formula & theory & remark & 0 K dissociation energy [eV] \\
\hline
gas-phase dissociation AsH2(OEt)⁺ → AsH(OEt)⁺ + H & ωB97M-V//ωB97X-D3(BJ) & not checked against measurements & 1.67 \\